First-principles data

LAK ΔSCF on r²SCAN geometries run on low-density a-InGaZnO₄ (ρ = 5.24 g/cm³), O atom (neighbours Zn at 2.04 Å (which has 4 O), In at 2.08 Å (5 O), In at 2.14 Å (5 O), In at 2.16 Å (6 O)), defect-free, quenched sample 4 (remark: not checked against measurements; a learned potential made the glass) finished: O 1s core-level binding energy shift relative to the O average in the defect-free film = -0.34 eV
rev-vdW-DF2 run on a 3-atom Ni cluster on α-cristobalite SiO2(101) with 4.9 F per nm², lowest form found, unreacted with the surface (remark: the same calculation in r2SCAN+rVV10 missed its lab check; an atom lies within the surface; rests on an intact structure that is metastable against reacting with the surface) finished: per-atom energy with the bulk metal as zero = 2.73 eV